{"formula": "hexagonal ordered Na₀.₇₅Li₀.₂₅O", "sg": "P-6m2", "xc": "DFT (r2SCAN)", "density [g/cm³]": 2.57, "cohesive energy [eV/atom]": 3.27}